Simulation summary

compound & space group & method & result \\
\hline
S$_{2}$ScTl & No. 194 & r²SCAN+rVV10 & free path beyond which half of the heat is carried at 300 K by the Boltzmann equation in r2SCAN 6.5 nm; mean lattice thermal conductivity with one isotope of each element at 300 K by the Boltzmann equation in r2SCAN 3.03 W/(m K); share of the heat-carrying phonons' scattering that is by four-phonon collisions at 300 K by the Boltzmann equation in r2SCAN 24.2 % \\
AsCuIn2S2 & I-4m2 & r²SCAN+rVV10 & free path beyond which half of the heat is carried at 300 K by the Boltzmann equation in r2SCAN 106.3 nm; share of the heat-carrying phonons' scattering that is by four-phonon collisions at 300 K by the Boltzmann equation in r2SCAN 20.7 %; rise in the lattice thermal conductivity in r2SCAN with dispersion forces at 300 K with one isotope of each element 0.22 % \\
Bi2OSe2 & P4/nmm & r²SCAN+rVV10 & free path beyond which half of the heat is carried at 300 K by the Boltzmann equation in r2SCAN 5.3 nm; mean lattice thermal conductivity with one isotope of each element at 300 K by the Boltzmann equation in r2SCAN 1.85 W/(m K); share of the heat-carrying phonons' scattering that is by four-phonon collisions at 300 K by the Boltzmann equation in r2SCAN 14.9 %; lattice thermal conductivity in its best direction at 300 K by the Boltzmann equation in r2SCAN 2.56 W/(m K) \\
RuAs4 & C2/m & r2SCAN & free path beyond which half of the heat is carried at 300 K by the Boltzmann equation in r2SCAN 79.8 nm; share of the heat-carrying phonons' scattering that is by four-phonon collisions at 300 K by the Boltzmann equation in r2SCAN 4.2 % \\
MgO$_{9}$Zr$_{4}$ & No. 12 & r2SCAN & free path beyond which half of the heat is carried at 300 K by the Boltzmann equation in r2SCAN 23.3 nm; mean lattice thermal conductivity with one isotope of each element at 300 K by the Boltzmann equation in r2SCAN 6.58 W/(m K); share of the heat-carrying phonons' scattering that is by four-phonon collisions at 300 K by the Boltzmann equation in r2SCAN 4.4 % \\
Al$_{6}$C$_{3}$N$_{2}$ & No. 166 & r2SCAN & free path beyond which half of the heat is carried at 300 K by the Boltzmann equation in r2SCAN 47.5 nm; share of the heat-carrying phonons' scattering that is by four-phonon collisions at 300 K by the Boltzmann equation in r2SCAN 3.3 %; rise in the lattice thermal conductivity in r2SCAN at 300 K with one isotope of each element 0.11 % \\
MnO$_{4}$V & No. 74 & r2SCAN & free path beyond which half of the heat is carried at 300 K by the Boltzmann equation in r2SCAN 31.0 nm; share of the heat-carrying phonons' scattering that is by four-phonon collisions at 300 K by the Boltzmann equation in r2SCAN 7.4 % \\
stannite-type copper zinc germanium selenide & - & r2SCAN & free path beyond which half of the heat is carried at 300 K by the Boltzmann equation in r2SCAN 176.9 nm; share of the heat-carrying phonons' scattering that is by four-phonon collisions at 300 K by the Boltzmann equation in r2SCAN 14.8 % \\
Hf$_{3}$Ni$_{3}$Sb$_{4}$ & No. 220 & r2SCAN & free path beyond which half of the heat is carried at 300 K by the Boltzmann equation in r2SCAN 43.3 nm; share of the heat-carrying phonons' scattering that is by four-phonon collisions at 300 K by the Boltzmann equation in r2SCAN 3.8 % \\
ordered Hg$_{0.5}$Cd$_{0.5}$Te$_{0.5}$Se$_{0.5}$ & No. 160 & r²SCAN+rVV10 & free path beyond which half of the heat is carried at 300 K by the Boltzmann equation in r2SCAN 8.3 nm; share of the heat-carrying phonons' scattering that is by four-phonon collisions at 300 K by the Boltzmann equation in r2SCAN 43.6 % \\
Nd6C3F2 & C2/m & r2SCAN & free path beyond which half of the heat is carried at 300 K by the Boltzmann equation in r2SCAN 11.2 nm; share of the heat-carrying phonons' scattering that is by four-phonon collisions at 300 K by the Boltzmann equation in r2SCAN 15.7 % \\
ferrous pseudobrookite (iron dititanate) & - & r2SCAN & free path beyond which half of the heat is carried at 300 K by the Boltzmann equation in r2SCAN 45.8 nm; share of the heat-carrying phonons' scattering that is by four-phonon collisions at 300 K by the Boltzmann equation in r2SCAN 9.9 % \\
BaSbSe2F & P-1 & r²SCAN+rVV10 & free path beyond which half of the heat is carried at 300 K by the Boltzmann equation in r2SCAN 10.7 nm; mean lattice thermal conductivity with one isotope of each element at 300 K by the Boltzmann equation in r2SCAN 1.12 W/(m K); share of the heat-carrying phonons' scattering that is by four-phonon collisions at 300 K by the Boltzmann equation in r2SCAN 16.3 %; lattice thermal conductivity in its best direction at 300 K by the Boltzmann equation in r2SCAN 1.78 W/(m K) \\
ordered SiTe$_{0.875}$Se$_{0.125}$ & No. 160 & r²SCAN+rVV10 & free path beyond which half of the heat is carried at 300 K by the Boltzmann equation in r2SCAN 32.4 nm; share of the heat-carrying phonons' scattering that is by four-phonon collisions at 300 K by the Boltzmann equation in r2SCAN 6.7 % \\
Ce$_{6}$NbO$_{12}$ & No. 148 & r2SCAN & free path beyond which half of the heat is carried at 300 K by the Boltzmann equation in r2SCAN 60.8 nm; share of the heat-carrying phonons' scattering that is by four-phonon collisions at 300 K by the Boltzmann equation in r2SCAN 4.2 % \\
CoCuN$_{2}$Sr$_{2}$ & No. 47 & r2SCAN & free path beyond which half of the heat is carried at 300 K by the Boltzmann equation in r2SCAN 38.0 nm; share of the heat-carrying phonons' scattering that is by four-phonon collisions at 300 K by the Boltzmann equation in r2SCAN 10.7 % \\
Zr3Te4S2 & P3m1 & r²SCAN+rVV10 & free path beyond which half of the heat is carried at 300 K by the Boltzmann equation in r2SCAN 44.1 nm; share of the heat-carrying phonons' scattering that is by four-phonon collisions at 300 K by the Boltzmann equation in r2SCAN 5.0 % \\
Te$_{5}$TlY$_{5}$ & No. 12 & r2SCAN & free path beyond which half of the heat is carried at 300 K by the Boltzmann equation in r2SCAN 27.5 nm; share of the heat-carrying phonons' scattering that is by four-phonon collisions at 300 K by the Boltzmann equation in r2SCAN 11.6 % \\
Ho$_{5}$Pt$_{2}$Te$_{2}$ & No. 64 & r2SCAN & free path beyond which half of the heat is carried at 300 K by the Boltzmann equation in r2SCAN 11.7 nm; share of the heat-carrying phonons' scattering that is by four-phonon collisions in r2SCAN at 300 K 7 % \\
BiFSe$_{2}$Sr & No. 129 & r²SCAN+rVV10 & free path beyond which half of the heat is carried at 300 K by the Boltzmann equation in r2SCAN 5.0 nm; mean lattice thermal conductivity with one isotope of each element at 300 K by the Boltzmann equation in r2SCAN 1.87 W/(m K); share of the heat-carrying phonons' scattering that is by four-phonon collisions at 300 K by the Boltzmann equation in r2SCAN 12.8 %; lattice thermal conductivity in its best direction at 300 K by the Boltzmann equation in r2SCAN 2.53 W/(m K) \\
CaCoN & No. 131 & r2SCAN & free path beyond which half of the heat is carried at 300 K by the Boltzmann equation in r2SCAN 25.7 nm; share of the heat-carrying phonons' scattering that is by four-phonon collisions at 300 K by the Boltzmann equation in r2SCAN 5.6 %; rise in the lattice thermal conductivity in r2SCAN at 300 K with one isotope of each element 1.36 % \\
O$_{6}$RuSr$_{4}$ & No. 167 & r2SCAN & free path beyond which half of the heat is carried at 300 K by the Boltzmann equation in r2SCAN 27.3 nm; share of the heat-carrying phonons' scattering that is by four-phonon collisions at 300 K by the Boltzmann equation in r2SCAN 5.0 % \\
SbSe$_{3}$Y & No. 11 & r²SCAN+rVV10 & free path beyond which half of the heat is carried at 300 K by the Boltzmann equation in r2SCAN 42.0 nm; share of the heat-carrying phonons' scattering that is by four-phonon collisions at 300 K by the Boltzmann equation in r2SCAN 4.8 % \\
SiTeY$_{2}$ & No. 166 & r2SCAN & free path beyond which half of the heat is carried at 300 K by the Boltzmann equation in r2SCAN 42.7 nm; share of the heat-carrying phonons' scattering that is by four-phonon collisions at 300 K by the Boltzmann equation in r2SCAN 13.5 %; share of the lattice thermal conductivity in r2SCAN at 300 K that is left in grains of 50 nm 53.2 % \\
In$_{2}$OY$_{4}$ & No. 11 & r2SCAN & free path beyond which half of the heat is carried at 300 K by the Boltzmann equation in r2SCAN 23.3 nm; share of the heat-carrying phonons' scattering that is by four-phonon collisions at 300 K by the Boltzmann equation in r2SCAN 6.9 % \\
BaRuO4 & I41/a & r2SCAN & free path beyond which half of the heat is carried at 300 K by the Boltzmann equation in r2SCAN 8.7 nm; share of the heat-carrying phonons' scattering that is by four-phonon collisions at 300 K by the Boltzmann equation in r2SCAN 22.6 % \\
N$_{2}$PoZr$_{2}$ & No. 194 & r2SCAN & free path beyond which half of the heat is carried at 300 K by the Boltzmann equation in r2SCAN 34.3 nm; share of the heat-carrying phonons' scattering that is by four-phonon collisions at 300 K by the Boltzmann equation in r2SCAN 4.2 % \\
AlGd$_{3}$O & No. 221 & r2SCAN & free path beyond which half of the heat is carried at 300 K by the Boltzmann equation in r2SCAN 28.2 nm; share of the heat-carrying phonons' scattering that is by four-phonon collisions at 300 K by the Boltzmann equation in r2SCAN 11.7 % \\
rock-salt manganese(II) oxide & No. 225 & r²SCAN+rVV10 & free path beyond which half of the heat is carried at 300 K by the Boltzmann equation in r2SCAN 44.0 nm; share of the heat-carrying phonons' scattering that is by four-phonon collisions at 300 K by the Boltzmann equation in r2SCAN 23.7 % \\
Tm5Pt2Te2 & Cmce & r2SCAN & free path beyond which half of the heat is carried at 300 K by the Boltzmann equation in r2SCAN 12.6 nm; share of the heat-carrying phonons' scattering that is by four-phonon collisions at 300 K by the Boltzmann equation in r2SCAN 6.5 % \\
Bi2NiO6 & P42/mnm & r2SCAN & free path beyond which half of the heat is carried at 300 K by the Boltzmann equation in r2SCAN 52.5 nm; share of the heat-carrying phonons' scattering that is by four-phonon collisions at 300 K by the Boltzmann equation in r2SCAN 7.0 % \\
CuGeAsTe & R3m & r2SCAN & free path beyond which half of the heat is carried at 300 K by the Boltzmann equation in r2SCAN 66.0 nm; share of the heat-carrying phonons' scattering that is by four-phonon collisions at 300 K by the Boltzmann equation in r2SCAN 11.5 %; rise in the lattice thermal conductivity in r2SCAN at 300 K with one isotope of each element 2.9 % \\